{"compound": "pristine Rh(111)", "system": "surface Rh atom (bonded to 9 Rh, and to C and Al of the adsorbate; 0.2 Å above the adsorbate-free surface's top heavy atom) beside intact adsorbed AlMeCl2, adsorbed at a surface density of 1.01 × 10¹⁴ per cm²", "method": "RPBE ΔSCF on r2SCAN+rVV10 geometries", "remark": "its lab check passed, but had no case like this", "core-level Rh 3d5/2 binding energy (from the Fermi level, calibrated to one measured line) [eV]": 307.16, "core-level Rh 3d5/2 binding-energy shift (relative to the substrate's own line) [eV]": -0.06}